| Formula | Symmetry | Case | Functional | Remark | Formation energy [eV] |
|---|---|---|---|---|---|
| Rh | Fm-3m | neutral He interstitial, 27-atom cell, from the pure elements | DFT (r2SCAN) | - | 5.16 |
| ordered Mg0.625Cd0.375S | P-4, No. 81 | neutral Mg self-interstitial, 32-atom cell, from the pure elements | DFT (r2SCAN) | - | 1.98 |
| Ti5CuAl4 | P4/mmm, No. 123 | neutral Cu-on-Ti antisite (site 2 of 3), 40-atom cell, from the pure elements | GAM | doubtful: it includes the strain energy of another functional's geometry | 0.78 |
| HfRu2In | P4/mmm, No. 123 | neutral In-on-Hf antisite, 32-atom cell, from the pure elements | r2SCAN+D3(BJ)-ATM | - | 1.71 |
| Ge3PO4F3 | P1, No. 1 | neutral O-site vacancy (site 2 of 4), 33-atom cell, from the pure elements | PBEsol+D3(BJ) | doubtful: it includes the strain energy of another functional's geometry | 4.13 |
| K2TiWN4 | I-4 | neutral Ti vacancy, 40-atom cell, from the pure elements | r2SCAN+D3(BJ)-ATM | doubtful: it includes the strain energy of another functional's geometry | 12.26 |
| Cu4In3Sn | Pmm2, No. 25 | neutral Sn-site vacancy, 32-atom cell, from the pure elements | r2SCAN+SOC | doubtful: it includes the strain energy of another functional's geometry | 1.16 |
| FeNi2 | P-62m, No. 189 | neutral Fe-site vacancy (site 1 of 2), 27-atom cell, Fe-rich | DFT-PBEsol | - | 1.58 |
| Ti3Ta2NbRu6 | I4/mmm | neutral Ta-on-Ti antisite (site 1 of 2), 24-atom cell, from the pure elements | r2SCAN-L | doubtful: it includes the strain energy of another functional's geometry | 1.18 |
| CdZn5S5Se | Cm, No. 8 | neutral Zn-site vacancy (site 2 of 5), 36-atom cell, from the pure elements | PET-MAD-S 1.6 (machine-learned potential) | - | 4.31 |
| TiV3 | Fm-3m | neutral Ti vacancy, 32-atom cell, V-rich | hybrid DFT (HSE06) | doubtful: it includes the strain energy of another functional's geometry | 1.59 |
| Ti6ZnTe2 | P-62m, No. 189 | neutral Ti-site vacancy (11-fold site), 27-atom cell, from the pure elements | TPSS | doubtful: it includes the strain energy of another functional's geometry | 1.54 |
| cadmium oxide | P6_3mc, No. 186 | neutral O self-interstitial, 32-atom cell, O-rich | DFT-PBEsol | - | 1.41 |
| LaRh2PtB | P4/mmm, No. 123 | neutral N in an interstitial position, 30-atom cell, from the pure elements | DFT-PBEsol | - | 1.28 |
| Cr4SnSe8 | R-3m, No. 166 | neutral Se-site vacancy (site 1 of 2), 26-atom cell, from the pure elements | MACE-MPA-0 (machine-learned potential) | - | 1.35 |
| ordered MoS0.5Se0.75Te0.75 | P1, No. 1 | neutral Mo-site vacancy (next to 2 S, 1 Se and 3 Te), 24-atom cell, from the pure elements | r2SCAN+rVV10+SOC | doubtful: it includes the strain energy of another functional's geometry | 4.03 |
| MgLa2Si2 | P4/mbm, No. 127 | neutral Mg-site vacancy, 30-atom cell, from the pure elements | DFT (r2SCAN) | - | 1.68 |
| Ge4Si11C | Cm, No. 8 | neutral Ge-site vacancy (site 2 of 4), 32-atom cell, from the pure elements | MS0 | doubtful: it includes the strain energy of another functional's geometry | 3.47 |
| InGa6P2As5 | Imm2 | neutral P-on-As antisite (site 1 of 5), 28-atom cell, from the pure elements | AM05 | doubtful: it includes the strain energy of another functional's geometry | -0.10 |
| CrPt6Sb | P4/mmm, No. 123 | neutral Cr-on-Sb antisite, 32-atom cell, from the pure elements | hybrid DFT (HSE06) | doubtful: it includes the strain energy of another functional's geometry | -0.12 |
| ordered SnS1.2Se0.8 | P3m1, No. 156 | neutral S-on-Se antisite (site 2 of 4), 45-atom cell, from the pure elements | r2SCAN+D3(BJ) | - | -0.29 |
| Sn3PtS5Te3 | Cm, No. 8 | neutral Sn-site vacancy (site 3 of 3), 24-atom cell, from the pure elements | MACE-MPA-0 (machine-learned potential) | doubtful: it includes the strain energy of another functional's geometry | 1.31 |
| ordered Ga0.875Al0.125P0.875As0.125 | Cm, No. 8 | neutral P-site vacancy (site 6 of 7), 32-atom cell, from the pure elements | DFT-PBEsol | - | 3.17 |
| La2HfO5 | Cmcm, No. 63 | neutral La-on-Hf antisite, 48-atom cell, from the pure elements | hybrid DFT (HSE06) | doubtful: it includes the strain energy of another functional's geometry | 4.46 |
| Sc4GeCBi | P21/m | neutral Ge interstitial, 28-atom cell, from the pure elements | r2SCAN+D3(BJ) | - | 0.66 |
| ordered In4.5Ga0.5Sn | P4/mmm, No. 123 | neutral Sn-on-In antisite (site 2 of 4), 24-atom cell, from the pure elements | DFT-PBEsol | - | -0.06 |
| BaMgIn3 | I4mm, No. 107 | neutral C in an interstitial position, 25-atom cell, from the pure elements | AM05 | doubtful: it includes the strain energy of another functional's geometry | 2.93 |
| In5Al3As8 | Cm | neutral In vacancy (site 4 of 5), 32-atom cell, from the pure elements | DFT (LDA) | doubtful: it includes the strain energy of another functional's geometry | 3.60 |
| Zr4GaC3 | P6_3/mmc, No. 194 | neutral C-site vacancy (site 1 of 2), 48-atom cell, from the pure elements | SevenNet-0 (machine-learned potential) | - | 1.52 |
| Zr2NbSi2 | P4/mbm, No. 127 | neutral Zr-site vacancy, 30-atom cell, from the pure elements | r2SCAN+D3(BJ)-ATM | - | 5.07 |
| Mo4Cr | I4/m, No. 87 | neutral Mo-site vacancy, 25-atom cell, Mo-rich | hybrid DFT (HSE06) | doubtful: it includes the strain energy of another functional's geometry | 3.66 |
| TaSn2Se6 | - | neutral Se-on-Sn antisite in a sheet, 27-atom cell, from the pure elements | DFT-PBEsol | - | 1.52 |